Simulation summary

Task: estimate the DFT-PBE result for SnGe2 (P-6m2) (+2% biaxial strain in the (0001) plane).
Answer: energy relative to the unstrained cell 7.283 meV/atom and mean in-plane stress, positive in tension 2.144 GPa

Q: What does rev-vdW-DF2 give for BiSbS3 (R3m)?
A: The calculated smallest direct gap is 0.415 eV.

Task: estimate the MACE-MPA-0 (machine-learned potential) result for VMoN2 (P4/mmm).
Answer: volume 9.4 Å³ per atom

Task: estimate the PET-OMat-S (machine-learned potential) result for SnIn2Se4 (I-4m2).
Answer: volume 27.5 Å³ per atom

Task: estimate the DFT-PBE result for W3S5Se (Cm) (+1% biaxial strain in the (001) plane).
Answer: calculated band gap 0.84 eV

Q: What does CHGNet 0.3.0 (machine-learned potential) give for Sr3HfSn2O9 (P4/mmm)?
A: The volume is 14.0 Å³ per atom.

Q: What does MS2 give for L12 Fe3Ga?
A: The net magnetic moment is 1.73 μB per atom.

Task: estimate the r2SCAN+D3(BJ) result for a nanosheet of lead(II) oxide.
Answer: electron affinity 2.22 eV